{"formula": "C2H7GdO8S", "sg": "P-1", "case": "recoil-free γ-ray resonance absorption by gadolinium-155", "xc": "r2SCAN+rVV10", "Gd IS (vs. SmPd3 source) [mm/s]": 0.62, "signed quadrupole coupling constant (QCC) of Gd [mm/s]": 2.43, "zz component of the Gd electric-field-gradient tensor in its principal axis system [×10²¹ V/m²]": 5.52, "η of the EFG at Gd": 0.48}
{"formula": "ReGdB4", "sg": "Pbam", "case": "recoil-free γ-ray resonance absorption by gadolinium-155", "xc": "r2SCAN meta-GGA", "Gd IS (vs. SmPd3 source) [mm/s]": 0.54, "signed quadrupole coupling constant (QCC) of Gd [mm/s]": -3.02, "zz component of the Gd electric-field-gradient tensor in its principal axis system [×10²¹ V/m²]": -6.85, "η of the EFG at Gd": 0.84}
{"formula": "Cu2GdLiF8", "sg": "I422", "case": "recoil-free γ-ray resonance absorption by gadolinium-155", "xc": "r2SCAN meta-GGA", "Gd IS (vs. SmPd3 source) [mm/s]": 0.60, "signed quadrupole coupling constant (QCC) of Gd [mm/s]": 4.05, "zz component of the Gd electric-field-gradient tensor in its principal axis system [×10²¹ V/m²]": 9.19, "η of the EFG at Gd": 0.00}
{"formula": "In2Ni9Gd", "sg": "P4/mbm", "case": "recoil-free γ-ray resonance absorption by gadolinium-155", "xc": "r2SCAN meta-GGA", "Gd IS (vs. SmPd3 source) [mm/s]": 0.38, "signed quadrupole coupling constant (QCC) of Gd [mm/s]": -3.46, "zz component of the Gd electric-field-gradient tensor in its principal axis system [×10²¹ V/m²]": -7.86, "η of the EFG at Gd": 0.00}